DFT results

1. amorphous In-Ga-Zn oxide (In:Ga:Zn = 5:1:6), O atom (bonded to 1 In and 3 Zn at 1.89 to 2.07 Å), defect-free, quenched sample 7: r2SCAN with semicore states (remark: such values missed their lab check; a learned potential made the glass) C_Q(¹⁷O) -1.52 MHz
2. otherwise bare anatase TiO2(001) slab carrying 10.9 adsorbed HBr per nm², reaction HBr(g) → HBr(surface, split or whole), 1.28 nm² cell: HSE06//r2SCAN+rVV10 (remark: not checked against measurements; a lower structure may exist; a rebuilt layer, which a real surface needn't reach; the starting surface has a lower form) integral reaction energy at this coverage, averaged from zero coverage -0.71 eV, average reaction energy from 7.0 per nm² to this coverage -0.14 eV
3. a single W adatom on Cu(111) with Zr in a quarter of its top layer: RPBE (remark: the same calculation in r2SCAN+rVV10 missed its lab check on metal adatoms; the adatom is metastable, as it's lower once it enters or rearranges the surface; the added element's arrangement is assumed) adatom adsorption energy, E_ads = E(slab+atom) − E(slab) − E(atom) -3.835 eV
4. amorphous InZnO_x (In/Zn = 1/1), In atom (bonded to 5 O and 1 H; to 6 O without the defect; 1.99 Å from the defect) at an O vacancy holding two H (charge +2; as one H on metal and a hydroxyl; the missing O was bonded to 3 In; nearest metals In at 1.9 Å, In at 2.3 Å, In at 2.7 Å, Zn at 3.3 Å and Zn at 3.4 Å): LAK on r2SCAN geometries (remark: such values missed their lab check, which had only other elements; a learned potential made the glass; includes a lasting rearrangement of the glass; the sign means little, as η is near 1) ¹¹⁵In NQCC (C_Q) 109 MHz
5. gas-phase conversion of Rh(NH2)F5 to Rh(NH2)2F4 via protonolysis by NH3 with release of HF: ωB97X-D3(BJ) r(Rh–N) for the bond formed in the first product 1.96 angstrom, Mayer bond order between the newly bonded Rh and N atoms in the first product 0.74, Hirshfeld charge of Rh in the first product 0.73 e, length of the newly formed H–F bond in the second product 0.93 angstrom, BO_Mayer(H–F) of the new bond in product 2 0.97
6. aqueous cleavage of the Si-Si bond of SiH(OSiH3)(SiH3)-SiH3 (a cluster model of silicon's native oxide) by F⁻ with NH4⁺, 3 further explicit waters, etchant at 1 mol/L, its parts already together, an alternative to the lowest path found, direct path with no adduct: ωB97M-V/SMD//B3LYP-D4 (remark: this method missed its lab check) Gibbs free energy of activation ΔG‡ at 25 °C for the greatest climb from the reactants or any previously reached minimum 73.1 kJ mol⁻¹
7. regular Ge-Ge bond with added NH near the interface of nitrided GeO2 on Ge(001), 1.1 Å into the Ge from interface 2: HSE (remark: one site in one model; the defect moves or rebonds away from this site) net spin magnetic moment in charge state 0 0.00 μB
8. hexagonal VN (space group P-6m2, #187), Ni diffusing by the vacancy mechanism, on V's site, paired with a vacancy of V: r²SCAN (remark: not checked against measurements; activation energies built on it missed their lab check) E_m in the (001) plane 2.06 eV, E_m (3D), upper bound 2.72 eV, highest transition-state energy among the impurity hops, referenced to the ground-state impurity–vacancy complex 1.71 eV
9. zinc-blende GaAs (space group F-43m), O on As's site, charge +1, C3v symmetry, local vibrational mode: the highest of 2, 2-fold degenerate: r²SCAN harmonic vibrational wavenumber 394 cm⁻¹, harmonic wavenumber for a supercell of 64 lattice sites with single-k-point sampling 395 cm⁻¹, harmonic vibrational frequency with ¹⁸O substituted for ¹⁶O at the defect O atom 373 cm⁻¹
10. F⁻-induced Si–N bond scission in the SiCN model cluster SiF3-N(CH3)SiH3 in water, 3 further explicit waters, etchant at 1 mol/L, associative path: LC-ωPBE-D3(BJ)/SMD//B3LYP-D4 (remark: this method missed its lab check) G_rel of the 4th TS (Si–N bond-breaking step, 25 °C, separated reactants as reference) -27.1 kJ mol⁻¹, free energy of the product complex with respect to the isolated reactants at 25 °C -47.7 kJ mol⁻¹
11. cubic ordered Ga0.875Al0.125As (space group F-43m, #216), Ta atom occupying an Al lattice site, an ordered alloy: DD-RSH-CAM nearest-neighbour Ta–As distance, charge state +2 2.48 angstrom, magnitude of the Ta displacement from its lattice site for defect charge +2 0.07 angstrom, nearest-neighbour Ta–As distance, charge state 0 2.52 angstrom, magnitude of the Ta displacement from its lattice site for defect charge 0 0.01 angstrom
12. Rh(CH2CHCH2)(CO)2* → Rh(CH2CHCH2)(CO)* + CO* on Rh(211) precovered with 7.5 O atoms/nm², 1.07 nm² cell: optB88-vdW//rev-vdW-DF2 (remark: the same calculation in rev-vdW-DF2 missed its lab check on clean surfaces' barriers; the layer rearranges into a higher form than its reference, and a lower one may exist; it binds differently on the clean surface) difference in gas-referenced transition-state energy between the covered and clean surfaces (covered − clean) 2.11 eV